At the PET-MAD-S 1.6 (machine-learned potential) level, Cs₃RbF₈ in Immm shows a bulk elastic modulus of 18 GPa.
At the PET-MAD-S 1.6 (machine-learned potential) level, ZnCd5Se3Te3 in Pm shows a bulk elastic modulus of 43 GPa.
As measured, TaSe2 (phase not stated) has a bulk modulus of 44 GPa. According to r2SCAN+D3(BJ), TaSe₂ (tantalum(IV) selenide) in C2/m has a bulk elastic modulus of 44 GPa.
According to DFT (PBEsol), WRu2Si in P4/mmm has a bulk elastic modulus of 312 GPa.